Calculated properties

amorphous Ga-Zn oxide (Ga:Zn = 5:1), O atom (bonded to 3 Ga; 3.89 Å from the defect) at interstitial H (charge -1; as a hydroxyl; nearest metals Ga at 2.4 Å, Ga at 2.6 Å, Ga at 2.7 Å, Zn at 3.0 Å and Ga at 3.2 Å) by LAK on r²SCAN geometries (remark: such values missed their lab check; a learned potential made the glass; metals trap two of the electrons) → quadrupole coupling C_Q of ¹⁷O 4.45 MHz
non-crystalline In–Ga–Zn oxide with [In]:[Ga]:[Zn] = 2:1:3, In atom (bonded to 6 O; 2.60 Å from the defect) at interstitial H (charge -1; as a hydroxyl; nearest metals Zn at 2.4 Å, Ga at 2.4 Å, In at 2.6 Å, In at 2.8 Å and Zn at 3.0 Å) by r²SCAN (remark: not checked against measurements; a learned potential made the glass; metals trap two of the electrons, and in HSE06 such forms are almost never as stable as charge +1; without the cell's charged background, about 0.2 eV higher per unit of positive charge; with the core hole its sign may differ) → initial-state In 1s binding-energy shift (relative to its element's mean in the defect-free film) 0.07 eV, initial-state In 1s binding-energy shift (relative to the same atom without the defect) 0.11 eV
hafnon (HfSiO$_{4}$), O vacancy paired with Y on the Hf site, most stable configuration of each charge state by HSE06 (remark: not checked against measurements) → transition level above the valence band top at a hydrostatic volume change of -1.5% (+1/-1) 3.632 eV, transition level above the valence band top at a hydrostatic volume change of +1.5% (+1/-1) 3.706 eV, transition level above the valence band top at -2% biaxial strain in the (001) plane (+1/-1) 3.636 eV, transition level above the valence band top at +2% biaxial strain in the (001) plane (+1/-1) 3.692 eV, transition level above the valence band top at -1% strain under uniaxial stress along [100] in the most favourable orientation (+1/-1) 3.678 eV, transition level above the valence band top at +1% strain under uniaxial stress along [100] in the most favourable orientation (+1/-1) 3.699 eV
low-density a-InGaZnO$_{4}$ (ρ = 5.24 g/cm³), O atom (neighbours Zn at 1.84 Å (which has 3 O), Ga at 1.85 Å (4 O), Zn at 1.89 Å (3 O); 2.8 Å from the defect) at an O vacancy (charge +2; the missing O was bonded to 1 In and 3 Zn; nearest metals In at 2.2 Å, Zn at 2.3 Å, Zn at 2.4 Å, Zn at 2.5 Å and Ga at 3.6 Å) by r²SCAN with a full core hole (remark: such values missed their lab check; a learned potential made the glass; includes a lasting rearrangement of the glass) → shift of the onset of the O K-edge absorption (relative to the same atom without the defect) -0.01 eV, shift of the centroid of the O K-edge absorption (relative to the same atom without the defect) 0.10 eV
gaseous Ni(dmae)2, name: bis(2-dimethylaminoethoxo)nickel by ωB97X-D3(BJ) → zero-point energy 8.012 eV
hydroxylated ($\bar{1}$11) face of monoclinic-phase HfO$_{2}$ with singly coordinated OH at 2.3 nm⁻² and bridging OH at 2.3 nm⁻², band of the O-H stretch of hydrogen-bonded OH bonded to two Hf (the higher in wavenumber of 2 such; one mode per cell) at the reacting site after the step O-H* + Si2Cl6 → O-Si(SiCl3)Cl2* + HCl (SiCl3 = trichlorosilyl), in-plane cell area of 1.3 nm² by r²SCAN+rVV10 (remark: the product may have lower forms) → mean length of the stretching bonds 0.979 Å, Cartesian force constant between the bond's two atoms (along the bond) 41.6 eV/Å², hydrogen-bond length from H to O 1.93 Å
V_O–2H complex near the Al$_{2}$O$_{3}$/cation-terminated In$_{0.5}$Ga$_{0.5}$As(001) interface, d = 0.1 Å into In$_{0.5}$Ga$_{0.5}$As, measured from interface 1 (Al$_{2}$O$_{3}$ on the upper, cation-terminated (001) face of In$_{0.5}$Ga$_{0.5}$As) by TASK (remark: one site in one model; one charge is only metastable; the passivant doesn't stay bonded at the defect; the same calculation in HSE06 missed its lab check) → transition level above valence band of In0.5Ga0.5As (+4/+2) -1.23 eV, transition level above valence band of In0.5Ga0.5As (+3/+2) -2.56 eV
bare (110)-oriented molybdenum surface, C atom (bonded to O and Cr; one of 3 alike) of intact adsorbed Cr(CO)6, adsorbate coverage of 0.89 per nm² by r²SCAN+rVV10 → bond length C-O 1.14 Å, bond length C-Cr 1.89 Å, height above the adsorbate-free surface's top heavy atom 3.5 Å